Cu₂Mn₃Ti(PO₄)₆ [P1, no. 1]
functional: r²SCAN+U
nearest neighbours (P–O): 1.49 Å
nearest neighbours (Mn–O): 1.83 Å
nearest neighbours (Ti–O): 1.85 Å
nearest neighbours (Cu–O): 1.95 Å

Ba4CaHf3O12 [Im-3m]
functional: DFT-r2SCAN
nearest neighbours (Hf–O): 2.01 Å
nearest neighbours (Ca–O): 2.23 Å
nearest neighbours (Ba–O): 3.00 Å

SrAu2Ga2Sn [P-3m1]
functional: DFT-r2SCAN
nearest neighbours (Au–Ga): 2.61 Å
nearest neighbours (Au–Sn): 3.06 Å
nearest neighbours (Sr–Ga): 3.31 Å

CsNa₂BN₂ [I4/mmm, no. 139]
functional: DFT-r2SCAN
nearest neighbours (B–N): 1.35 Å
nearest neighbours (Na–N): 2.51 Å
nearest neighbours (Cs–B): 3.18 Å

Rb₂NaGaO₃ [C2/m, no. 12]
functional: DFT-r2SCAN
nearest neighbours (Ga–O): 1.83 Å
nearest neighbours (Na–O): 2.33 Å
nearest neighbours (Rb–O): 2.74 Å

VMo₂Ge [P4₂/mmc, no. 131]
functional: DFT-r2SCAN
nearest neighbours (V–V): 2.40 Å
nearest neighbours (Mo–Mo): 2.44 Å
nearest neighbours (Mo–Ge): 2.70 Å

YAu₃Si₂ [C2/m, no. 12]
functional: DFT-r2SCAN
nearest neighbours (Si–Si): 2.32 Å
nearest neighbours (Au–Si): 2.41 Å
nearest neighbours (Y–Au): 3.09 Å

FrEuZnTe3 [Cmcm]
functional: r²SCAN+rVV10
nearest neighbours (Zn–Te): 2.64 Å
nearest neighbours (Eu–Te): 3.13 Å
nearest neighbours (Fr–Te): 3.86 Å